DFT results

r2SCAN+U gives Bi2FeMnO6 (Pc, no. 7) a density of 8.29 g/cm³.